Within r²SCAN+rVV10, the reaction O-H* + Ta(NMe2)5 → O-Ta(NMe2)4* + HNMe2 (first ligand exchange) on hydroxylated wurtzite ZnO(10-10) with 3.0 singly coordinated (terminal) OH, 3.0 bridging OH and 3.0 H2O per nm² (1.34 nm² simulation cell) is found to have a length of the new Ta-O bond in the product of 2.18 Å.